Simulation summary

## pristine rhenium (0001) substrate, surface Re atom (bonded to 9 Re, and to Si of the adsorbate; level with the adsorbate-free surface's top heavy atom; one of 2 alike) beside the adsorbed product of the step SiMe3(NMe2) → SiMe3* + NMe2*, areal coverage of 0.95 per square nanometer
r²SCAN+rVV10 results
remark: the product may have lower forms
minimum Re–Re bond length: 2.61 Å
upper end of the Re–Re bond-length range: 2.89 Å
bond length between surface Re and adsorbate Si: 2.60 Å

## complex of PtClF5 with Al(CH3)2F formed when PtF6 and Al(CH3)2Cl exchange ligands in the gas phase, triplet state
r²SCAN-D4//ωB97X-D3(BJ) results
remark: not checked against measurements; strong spin-orbit coupling is left out
ΔH(298 K) relative to separated reactants: -392.7 kJ/mol

## interstitial H near the interface of ZrO2/SiO2 on Si(001), 0.7 Å into the amorphous SiO2 from interface 1, the upper (001) face of Si against SiO2, bonded to 2 Si at charge +1, bonded to 1 Zr at charge -1
HISS results
remark: one site in one model; a metastable level in HSE06; its rebonding leaves an atom further out short of a bond; its depth differs with its charge; the same calculation in HSE06 missed its lab check
E(+1/0) − E_V, with E_V of Si: 0.91 eV

## a single Mg adatom on W(110), with half a layer of O in threefold hollows (2×1), including any reaction with the surface
PBEsol results
remark: the same calculation in r2SCAN+rVV10 missed its lab check; it reacts with the surface, and a lower structure may well be missing
−E_ads, relative to the free atom (positive for stable adsorption): 1.84 eV

## bimolecular gas-phase abstraction step GeH3 + SnCl4 → GeH3Cl + SnCl3
transition-state theory with Eckart tunneling on CCSD(T)//ωB97X-D3(BJ) results
remark: this method's rates of abstraction were about tenfold off measurements; its basis overbinds saddles with such heavy atoms, so the barrier is probably too low
log₁₀ of the rate coefficient in cm³ molecule⁻¹ s⁻¹ at 100 °C in the high-pressure limit: -14.7
log₁₀ of the rate coefficient in cm³ molecule⁻¹ s⁻¹ at 200 °C in the high-pressure limit: -14.1
log₁₀ of the rate coefficient in cm³ molecule⁻¹ s⁻¹ at 300 °C in the high-pressure limit: -13.8
log₁₀ of the rate coefficient in cm³ molecule⁻¹ s⁻¹ at 400 °C in the high-pressure limit: -13.5

## chlorinated α-Al2O3(0001), with 5.1 terminal Cl and 5.1 bridging OH per nm², surface O atom (bonded to 3 Al, and to Si of the adsorbate; 2.8 Å below the adsorbate-free surface's top heavy atom; one of 2 alike) beside the adsorbed product of the step O-H* + SiH2(NEt2)2 → O-SiH2(NEt2)* + HNEt2, coverage 0.73 per nm²
r²SCAN ΔSCF on r²SCAN+rVV10 geometries results
remark: its lab check passed, but had no case like this; the product may have lower forms
BE(O 1s) relative to E_vac of the surface prior to adsorption (single-line experimental calibration): 538.48 eV
O 1s binding energy shift relative to the substrate peak: 0.36 eV
O 1s BE shift from the substrate line (initial-state part only): 0.53 eV
core-hole screening contribution to the O 1s BE shift relative to the substrate signal: -0.17 eV

## a-In–Ga–Zn–O with cation ratio In:Ga:Zn = 5:1:3, Ga atom (bonded to 4 O; 2.89 Å from the defect) at an O vacancy with one H 2.4 Å away (charge -1; as H on metal; the missing O was bonded to 2 In, 1 Ga and 1 Zn; the metals nearest to the vacant site are In at 1.5 Å, In at 1.8 Å, Zn at 2.6 Å, Ga at 2.9 Å and Zn at 3.7 Å)
HSE06 on r²SCAN geometries results
remark: such values missed their lab check; a learned potential made the glass; it may ionize in a larger cell; metals trap two of the electrons, and in HSE06 such forms are almost never as stable as charge +1
⁷¹Ga quadrupole coupling C_Q (eQV_zz/h): 20.9 MHz

## gaseous H2CS, name: thioformaldehyde
binary-encounter-Bethe (BEB) theory on G0W0 levels//ωB97X-D3(BJ) results
remark: not checked against measurements
total ionisation cross section σ_ion for 10 eV electrons: 0.118 Å²
total ionisation cross section σ_ion for 12 eV electrons: 0.538 Å²
total ionisation cross section σ_ion for 15 eV electrons: 1.43 Å²
total ionisation cross section σ_ion for 20 eV electrons: 2.94 Å²
total ionisation cross section σ_ion for 30 eV electrons: 5.02 Å²
total ionisation cross section σ_ion for 50 eV electrons: 6.47 Å²

## bilayer of HfSSe (Se-Hf-S from the bottom) on SnS2 in AbC CaB stacking, sites labeled bottom to top, uppercase for anions and lowercase for cations, strained to the same lattice parameter
LDA results
remark: not checked against measurements
ΔE_stack vs. AbC AbC: 85.33 meV per unit cell
van der Waals gap (distance between facing atomic planes): 3.574 Å
potential step ΔV (upper minus lower vacuum): -62.3 mV

## bare tetragonal SrTiO3(001), TiO2-ended, ordered monolayer of the sulfonic acid C12H26O3S (R-SO3H → RSO3* + H*, R = dodecyl, H* on a surface anion), molecules packed at 4.95 per nm², 3 to a cell
BEEF-vdW on rev-vdW-DF2 geometries results
remark: this kind of calculation missed its lab check; such changes were mostly too negative
Φ_coated − Φ_uncoated (step in E_vac at zero band bending): -0.12 eV

## pristine cobalt (0001) substrate, surface Co atom (bonded to 9 Co, and to C and Co of the adsorbate; level with the adsorbate-free surface's top heavy atom; one of 2 alike) beside intact adsorbed CoCp(CO)2, areal coverage of 1.19 per square nanometer
PBEsol ΔSCF on r²SCAN+rVV10 geometries results
remark: its lab check passed, but had no case like this; about the mean of a spin-split line
Co 2p3/2 binding energy shift relative to the substrate peak: -0.06 eV

## unsupported 6-cation-layer Hf0.5Zr0.5O2 (001) slab cleaved from the monoclinic P21/c phase, 2×1 cell with Hf and Zr in alternating planes, unpassivated surfaces, 1 Ca replacing Hf and 1 O vacancy per 53-Å² cell, dopants in cation layer 2 counted from the side with the lower vacuum level before doping
r²SCAN+rVV10 results
remark: this method missed its lab check
Ca segregation energy relative to the film centre, negative when favourable: -0.395 eV per Ca

## the reaction Rh(C2H4)2(acac)* → Rh(CH3C(O)CHC(CH2)O)(C2H4)2* + H* on Rh(111) precovered with 6.4 CH3 per nm², 1.57 nm² cell, acac: acetylacetonate
r²SCAN+rVV10//rev-vdW-DF2 results
remark: the same calculation in rev-vdW-DF2 missed its lab check on clean surfaces' barriers; the barrier may be too high, as the path starts above the reactants' lowest state; any barrier to entering the layer is left out; the slab's lower magnetic state isn't used
TS energy vs. gas-phase reactant: -0.32 eV

## solid phase of La(iPr-guan)3, molecular crystal, space group C2/c, Z = 4 in the primitive cell, hypothetical structure based on the Nd analogue
rev-vdW-DF2 results
remark: this method missed its lab check on differences between like compounds; this functional's sublimation energies depend on the pseudopotentials
magnitude of the static lattice energy (vibrations neglected): 154.5 kJ/mol
enthalpy of sublimation at 298 K, estimated as the static sublimation energy minus 2RT: 149.5 kJ/mol
ΔE (crystal → unrelaxed gas-phase molecules): 166.5 kJ/mol
energy of the gas-phase optimised molecule relative to the isolated molecule in its crystal conformation: -12.0 kJ/mol

## AlN(10-10), with one NH2 on each top Al and one H on each top N, band of the Al-N stretch of NH bonded to Al and Hf (one mode per cell) at the reacting site after the step N-H* + Hf(NMe2)4 → N-Hf(NMe2)3* + HNMe2, 0.9 nm² cell
rev-vdW-DF2 results
remark: the product may have lower forms
harmonic frequency: 797 cm⁻¹

## CHCC* dissociation to CCC* + H* on the (110) face of Al-terminated D0₂₃ (ZrAl3-type) ZrAl3
harmonic transition-state theory on optB88-vdW//rev-vdW-DF2 results
remark: the same calculation in rev-vdW-DF2 missed its lab check on barriers
log10 k_f(200 °C) in s⁻¹: 2.8
log10 k_f(300 °C) in s⁻¹: 4.6
log10 k_f(400 °C) in s⁻¹: 5.9
log10 of the reverse rate constant in s⁻¹ at 300 °C, per site at unit coverages: 1.6

## bare RuAl(110), ordered monolayer of the sulfonic acid C18H38O3S (R-SO3H → RSO3* + ½ H2, R = octadecyl)
optB88-vdW on rev-vdW-DF2 geometries results
remark: not checked against measurements; r2SCAN+rVV10's magnetism here may be an artefact; a small difference, which magnifies errors
ΔE per added molecule (3.19 → 3.99 molecules/nm², ΔE < 0 favorable): -4.0 eV

## TS3 structure on the aqueous-phase pathway for Sn–O scission of Sn(OH)F2-OSn(OH)3 (a molecular model of SnO2) by the HF2⁻ anion, 3 further explicit waters, etchant at 1 mol/L, a path on which the metal first binds the new group; at this point: Sn-O forms and Sn-O breaks
B3LYP-D4/C-PCM results
d(Sn–O) for the bond to the leaving group: 2.559 Å
imaginary frequency (absolute value): 76 cm⁻¹
incipient Sn–O bond length: 2.359 Å
forming bond–leaving group bond angle: 61 °

## V_O with 2 Al replacing 2 adjacent Hf near the a-HfO2/a-In2O3 interface, depth in a-HfO2 = 2.0 Å, relative to interface 1
r2SCAN results
remark: one site in one model; the defect moves or rebonds away from this site; a nearby site is lower; a lower state of another sort isn't counted; includes a wider rearrangement of the stack; involves a charge at which the stack's own anions bond to each other; the same calculation in HSE06 missed its lab check
E(+2/0) − E_V, with E_V of amorphous In2O3: 0.73 eV

## Ga vacancy near the interface between Al2SiO5 and GaN(0001), 4.1 Å into GaN from interface 2, N-polarity (000-1) face of GaN touching Al2SiO5, 4 bonds to N
TASK results
remark: one site in one model; a nearby site is lower; a lower state of another sort isn't counted; the same calculation in HSE06 missed its lab check
-2/-3 trap level above the GaN valence band edge: 1.79 eV

## wurtzite GaN, (Be_Ga–P_N) defect complex, charge 0, spin 1/2, about Cs symmetry, nucleus: N with 1 Be at 1.73 Å and 3 Ga at 1.96 to 1.97 Å, 2.99 Å from the atom with the most spin, mean of 2 alike
r²SCAN on HSE06 geometries results
remark: in a test radical the isotropic part was over 25% off the all-electron value
¹⁴N isotropic hyperfine coupling constant: 12.2 MHz
dipolar hyperfine coupling T of ¹⁴N (A∥ = A_iso + 2T): 4.05 MHz

## Al7BN8 [Cm], interstitial W, an ordered alloy
HSE06 results
remark: a lower state may be missing; spin-orbit coupling matters here, and is left out; less sure for a partly filled d or f shell; a charge may not be stable; the host's gap may be too narrow; this method missed its lab check
(-1/0) CTL above the VBM: 4.38 eV
(-1/0) CTL below the CBM: 0.67 eV

## corundum-type Ga2O3, Zn_Ga center, q = +1, S = 2/2, n_def = 1×10²⁰ cm⁻³, without phonon–carrier scattering, orientational average
PBEsol (partly with r²SCAN force constants) + T-matrix and Boltzmann transport results
remark: the same calculation in r2SCAN missed its lab check on dopants that give free carriers; the defect's scattering is probably a little low; leaves out scattering by the defect's spin or reorientation; the change in the bonds probably reaches beyond the atoms calculated; sensitive to a small gap between the defect's levels
κ_L (300 K, defect IFC perturbation only): 14.1 W/m-K

## gaseous YOBr, name: bromooxoyttrium
binary-encounter-Bethe (BEB) theory on G0W0 levels//ωB97X-D3(BJ) results
remark: not checked against measurements
total ionisation cross section σ_ion for 70 eV electrons: 11.7 Å²
total ionisation cross section σ_ion for 100 eV electrons: 11.2 Å²
total ionisation cross section σ_ion for 200 eV electrons: 8.70 Å²
total ionisation cross section σ_ion for 500 eV electrons: 5.04 Å²
total ionisation cross section σ_ion for 1000 eV electrons: 3.04 Å²